Simulation summary

intermetallic Fe3Pt2Co3 (space group P-4m2); SevenNet-l3i5 (machine-learned potential); wavenumber of the lowest-lying optical phonon at the Brillouin zone centre (negative if imaginary) -58.76 cm⁻¹
C5FeO5 (space group C2/c), under 4.5 GPa; rVV10; wavenumber of the lowest-lying optical phonon at the Brillouin zone centre (negative if imaginary) 40.20 cm⁻¹
intermetallic MnNiSn (space group P63/mmc); MACE-MPA-0 (machine-learned potential); wavenumber of the lowest-lying optical phonon at the Brillouin zone centre (negative if imaginary) 48.28 cm⁻¹
intermetallic Sc2Hf2Pd9Pt3 (space group Cm); PET-OMat-S (machine-learned potential); wavenumber of the lowest-lying optical phonon at the Brillouin zone centre (negative if imaginary) 82.05 cm⁻¹
VWMnGe (space group F-43m); MACE-MPA-0 (machine-learned potential) (remark: not the ground state); wavenumber of the lowest-lying optical phonon at the Brillouin zone centre (negative if imaginary) 134.9 cm⁻¹
intermetallic Ti2Co2Ag (space group P4/mbm); PBEsol; wavenumber of the lowest-lying optical phonon at the Brillouin zone centre (negative if imaginary) 83.16 cm⁻¹
LaO2ScSe (space group Cmcm); MACE-MPA-0 (machine-learned potential); wavenumber of the lowest-lying optical phonon at the Brillouin zone centre (negative if imaginary) 60.65 cm⁻¹
intermetallic TiWIr6 (space group P-6m2); PBEsol; wavenumber of the lowest-lying optical phonon at the Brillouin zone centre (negative if imaginary) 104.8 cm⁻¹
As2C2NbZr5 (space group Amm2); PET-OMat-S (machine-learned potential); wavenumber of the lowest-lying optical phonon at the Brillouin zone centre (negative if imaginary) 108.8 cm⁻¹
indium tin bromide In2SnBr4 (space group C2/m); PBEsol; wavenumber of the lowest-lying optical phonon at the Brillouin zone centre (negative if imaginary) 29.11 cm⁻¹
Ca2Ge4S3Se3 (space group P2/m); LDA; wavenumber of the lowest-lying optical phonon at the Brillouin zone centre (negative if imaginary) -71.87 cm⁻¹
strontium cadmium yttrium telluride SrCd2YTe4 (space group P2/m); PBEsol; wavenumber of the lowest-lying optical phonon at the Brillouin zone centre (negative if imaginary) 19.68 cm⁻¹
ClFH4Na6 (space group C2/m); PET-MAD-S 1.6 (machine-learned potential); wavenumber of the lowest-lying optical phonon at the Brillouin zone centre (negative if imaginary) 90.74 cm⁻¹
zirconium titanium bismuth phosphide ZrTi3Bi2P2 (space group P3m1); LDA; wavenumber of the lowest-lying optical phonon at the Brillouin zone centre (negative if imaginary) 73.20 cm⁻¹
BrF6Na (space group R-3m); SevenNet-l3i5 (machine-learned potential); wavenumber of the lowest-lying optical phonon at the Brillouin zone centre (negative if imaginary) -112.1 cm⁻¹
C18H10Cl2N2O4 (space group P21/c), under 4 GPa; r2SCAN+D3(BJ); wavenumber of the lowest-lying optical phonon at the Brillouin zone centre (negative if imaginary) 55.14 cm⁻¹
chloranil (C6Cl4O2); HSE06+D3(BJ); wavenumber of the lowest-lying optical phonon at the Brillouin zone centre (negative if imaginary) 17.52 cm⁻¹
intermetallic CaAuHg3 (space group I4mm); r2SCAN; wavenumber of the lowest-lying optical phonon at the Brillouin zone centre (negative if imaginary) 22.99 cm⁻¹
intermetallic Y2Zn2Tl (space group P4/mbm); PET-OMAD-S (machine-learned potential); wavenumber of the lowest-lying optical phonon at the Brillouin zone centre (negative if imaginary) 39.58 cm⁻¹
W3MoCu2Ru10 (space group P4/mmm); PET-OMat-S (machine-learned potential); wavenumber of the lowest-lying optical phonon at the Brillouin zone centre (negative if imaginary) 68.24 cm⁻¹
Cd4S2SeTe (space group P3m1), under uniaxial strain of -3% in the [0001] direction, other dimensions fixed; PBEsol; wavenumber of the lowest-lying optical phonon at the Brillouin zone centre (negative if imaginary) 20.98 cm⁻¹
intermetallic Mo6Al7 (space group R-3m); PET-OMat-S (machine-learned potential); wavenumber of the lowest-lying optical phonon at the Brillouin zone centre (negative if imaginary) 105.3 cm⁻¹
aluminum zinc nitride Al2ZnN (space group Cmcm); PET-OMat-S (machine-learned potential); wavenumber of the lowest-lying optical phonon at the Brillouin zone centre (negative if imaginary) -35.09 cm⁻¹
CdHgPbS4Zn (space group Cm); PET-OMAD-S (machine-learned potential); wavenumber of the lowest-lying optical phonon at the Brillouin zone centre (negative if imaginary) 16.55 cm⁻¹